Computed values

amorphous form of InGaZnO₄, O atom (bonded to 1 In and 3 Zn; 3.74 Å from the defect) at an O vacancy holding one H (charge -1; as H on metal; the missing O was bonded to 1 In and 3 Zn; nearest metals Zn at 1.7 Å, Zn at 1.9 Å, Zn at 2.6 Å, In at 3.1 Å and Ga at 3.3 Å)
functional: HSE06 on r2SCAN geometries
remark: such values missed their lab check; a learned potential made the glass; metals trap two of the electrons, and in HSE06 such forms are almost never as stable as charge +1
¹⁷O NMR quadrupolar coupling parameter C_Q: -2.44 MHz